| Crystal | Space group | Case | Theory | Mean ε_trans [%] |
|---|---|---|---|---|
| Be2LiNaSb2 | P-3m1 | uniaxially strained by +1.2% along [11-20] | DFT (PBEsol) | -0.276 |
| In4Al3As2Sb5 | R3m | +3% uniaxial strain along [0001] | r2SCAN meta-GGA | -0.629 |
| L10 PtCo | P4/mmm | uniaxially strained by -2% along [001] | r2SCAN meta-GGA | 0.641 |
| GeSiC2 | R3m | uniaxially strained by +0.5% along [0001] | r2SCAN meta-GGA | -0.031 |
| CoIrTiGe | I-4m2 | uniaxially strained by -1% along [001] | r2SCAN meta-GGA | 0.327 |
| AlB3N4 | P-4m2 | -1.5% uniaxial strain along [110] | r2SCAN meta-GGA | 0.372 |
| hexagonal LiO | P63/mmc | -0.5% uniaxial strain along [11-20] | r2SCAN meta-GGA | 0.118 |
| B7NP6 | I-4m2 | uniaxially strained by -2.4% along [001] | HSE06 hybrid DFT | 0.481 |
| Cd4MgS2Se3 | R3m | uniaxially strained by -3% along [0001] | r2SCAN meta-GGA | 0.936 |
| PtZrSe2Te2 | P3m1 | uniaxially strained by -0.75% along [11-20] | r²SCAN+D3(BJ) | 0.217 |
| MoMgN2 | P63/mmc | uniaxially strained by +1% along [0001] | r2SCAN meta-GGA | -0.116 |
| VS2 (vanadium disulfide) | R3m | uniaxially strained by -1.2% along [1-100] | r²SCAN+D3(BJ) | 0.268 |
| Zn2SnCdTe4 | I-4 | uniaxially strained by +0.75% along [001] | HSE06 hybrid DFT | -0.286 |
| Sn2Ge5Si | P3m1 | uniaxially strained by -1.5% along [0001] | r2SCAN meta-GGA | 0.310 |
| SnRh2Ba | R-3m | uniaxially strained by -0.75% along [0001] | r2SCAN meta-GGA | 0.083 |
| Ga2SeS | P3m1 | uniaxially strained by +0.5% along [1-100] | r²SCAN+D3(BJ) | -0.117 |
| CuNa4KO2Se | P4/mmm | uniaxially strained by -1.5% along [001] | r2SCAN meta-GGA | 0.317 |
| GaCdZr4 | I422 | uniaxially strained by +1% along [110] | r2SCAN meta-GGA | -0.360 |
| InAlN2 | P3m1 | -1.5% uniaxial strain along [0001] | r2SCAN meta-GGA | 0.415 |
| GaIn3Sc4Sr4 | I4mm | uniaxially strained by +2% along [110] | DFT (PBEsol) | -0.497 |
| CdHgZn2S4 | R3m | -4.5% uniaxial strain along [11-20] | HSE06 hybrid DFT | 1.395 |
| CuAlS2 (copper aluminum disulfide) | P63/mmc | uniaxially strained by +2.4% along [11-20] | r2SCAN meta-GGA | -0.447 |
| Zn2SiGeSe6 | R3 | uniaxially strained by -1.5% along [0001] | r²SCAN+D3(BJ) | 0.106 |
| Al4PAs2Sb | P-42m | -1.2% uniaxial strain along [110] | r2SCAN meta-GGA | 0.291 |